[DFT (LDA)] CrMoPt6 [P-6m2]: total magnetic moment per atom = 0.3 μ_B/atom
[DFT-r2SCAN] Br3Cs2I3Mo [P-3m1], under biaxial strain of +2% in the (0001) plane, other dimensions fixed: total magnetic moment per atom = 0.2 μ_B/atom
[DFT-PBEsol] AsMn8P2Sb5 [Cm]: total magnetic moment per atom = 0.9 μ_B/atom
[MS-PBEl] HfMn2O8W [Cmmm]: total magnetic moment per atom = 0.7 μ_B/atom
[TPSS] Sc3Co2Al4 [P-6], spins alternating (0001) planes: total magnetic moment per atom = 0.1 μ_B/atom
[DFT-r2SCAN] CaO7Pr2Sc2 [I4/mmm]: total magnetic moment per atom = 0.3 μ_B/atom
[DFT-r2SCAN] O6RuTi2 [P312], (0001) in-plane biaxial strain of -1.5%: total magnetic moment per atom = 0.2 μ_B/atom
[TM] CrPd3 [I4/mmm], external pressure of 2.5 GPa: total magnetic moment per atom = 0.7 μ_B/atom
[DFT-PBEsol] MnRu6Ta [P4/mmm]: total magnetic moment per atom = 0.1 μ_B/atom
[DFT (LDA)] CuFe2Si [Fm-3m]: total magnetic moment per atom = 0.5 μ_B/atom
[DFT-PBEsol] Co5Ge4Ni [Pm]: total magnetic moment per atom = 0.2 μ_B/atom
[DFT-r2SCAN] Cr2MnMoO8 [Cm]: total magnetic moment per atom = 0.8 μ_B/atom
[r²SCAN+rVV10] CrNbSe5 [P21/m]: total magnetic moment per atom = 0.4 μ_B/atom
[DFT-r2SCAN] CoPt [P4/nmm]: total magnetic moment per atom = 1.2 μ_B/atom [experiment: CoPt (tetragonal, P4/mmm): saturation moment per atom = 1.18 μB]
[DFT-r2SCAN] Co5Sc [P6/mmm]: total magnetic moment per atom = 1.3 μ_B/atom
[DFT-r2SCAN] Ag4MnPd3 [Immm]: total magnetic moment per atom = 0.6 μ_B/atom
[BEEF-vdW] CdNi3 [I4/mmm], ferromagnetic (100) planes stacked antiferromagnetically: total magnetic moment per atom = 0.0 μ_B/atom
[LDA (VWN)] RuCo5Cu2 [Immm], +4.5% shear strain between [001] and [100]: total magnetic moment per atom = 1.0 μ_B/atom
[DFT-HSE06] OPrSe2V [C2/m], under biaxial strain of -1.5% in the (001) plane, other dimensions fixed: total magnetic moment per atom = 0.8 μ_B/atom
[MGGAC] HfSe2Te2V [P3m1]: total magnetic moment per atom = 0.2 μ_B/atom
[HSE12] Mn3NPt [P-4m2]: total magnetic moment per atom = 0.0 μ_B/atom
[AM05] FeNTi [P4/nmm], collinear uudd ordering: total magnetic moment per atom = 0.0 μ_B/atom
[PBEsol+U+SOC] Ca2N2Ni [I4/mmm], [001]–[110] shear strain: +3.6%: total magnetic moment per atom = 0.0 μ_B/atom
[DFT-r2SCAN] Mn2Pd3Pt3 [P1]: total magnetic moment per atom = 0.0 μ_B/atom
[SOGGA] NiMoCl6 [R-3]: total magnetic moment per atom = 0.0 μ_B/atom
[optPBE-vdW] CoCu3 [Cmmm]: total magnetic moment per atom = 0.3 μ_B/atom
[DFT-r2SCAN] Ruddlesden–Popper O7Ru2Sr3 [I4/mmm], under biaxial strain of +2% in the (110) plane, other dimensions fixed: total magnetic moment per atom = 0.3 μ_B/atom
[rev-vdW-DF2] MoS2SnTe2 [P-3m1], with the lattice vectors of ZrSnS2Te2: total magnetic moment per atom = 0.4 μ_B/atom
[DFT-HSE06] CrBi4Te7 [C2/m], +1.6% biaxial strain in the (010) plane: total magnetic moment per atom = 0.3 μ_B/atom
[WC] Sc3CoIn2 [P4/mmm], at 5 GPa: total magnetic moment per atom = 0.0 μ_B/atom
[WC] FeRuPt4Ni4 [P4mm]: total magnetic moment per atom = 0.6 μ_B/atom
[DFT-r2SCAN] Ti2FeNi9 [P4/mmm]: total magnetic moment per atom = 0.5 μ_B/atom